formula	symmetry	case	functional	formation energy [eV per atom]
Zr2CuN3	No. 62	-	r²SCAN	-1.19
Mo4NaO6	No. 127	NM calculation	r²SCAN	-1.88
VNbSrKO6	No. 98	-	r²SCAN	-2.88
CaSn2P2	P-3m1	-	r²SCAN	-0.57
Fe8ScLuB2	No. 191	-	r²SCAN	-0.18
Hf2CdSrO6	No. 31	-	r²SCAN	-3.19
Cu3O4	P-1	-	r²SCAN+rVV10	-0.63
Ga7C	No. 12	-	r²SCAN	0.04
Nb2Ge	No. 62	NM calculation	r²SCAN	-0.51
Sc2S5	Fmmm	-	r²SCAN+rVV10	-1.36
RhLaB	No. 12	-	r²SCAN	-0.43
RhMnSi	No. 189	-	r²SCAN	-0.72